* h-BN in P63/mmc, -1% biaxial strain in the (0001) plane: rev-vdW-DF2 energy relative to the unstrained cell 6.293 meV/atom, mean in-plane stress, positive in tension -11.29 GPa